{"compound": "α-cristobalite SiO2(101) with 4.9 single silanols per nm²", "system": "reaction O-SiH3* + iPrOH → O-SiH2(OiPr)* + H2 (co-reactant's ligand exchange; following O-H* + SiH3(NiPr2) → O-SiH3* + HNiPr2; the grafted Si is bonded to one O of the surface), 1.63 nm² cell", "method": "transition-state theory on HSE06-D3(BJ)//r²SCAN+rVV10", "remark": "r2SCAN+rVV10 missed its lab check on barriers; a higher saddle may lie on the way", "lg(r/s⁻¹) per vacant site for reaction from the gas phase at 100 °C and 1 Torr": -7.0, "lg(r/s⁻¹) per vacant site for reaction from the gas phase at 200 °C and 1 Torr": -5.7, "lg(r/s⁻¹) per vacant site for reaction from the gas phase at 300 °C and 1 Torr": -4.8, "lg(r/s⁻¹) per vacant site for reaction from the gas phase at 400 °C and 1 Torr": -4.2, "log10(k_f/s⁻¹) at 100 °C starting from the adsorbed pre-reaction complex": -5.9, "log10(k_f/s⁻¹) at 200 °C starting from the adsorbed pre-reaction complex": -2.3}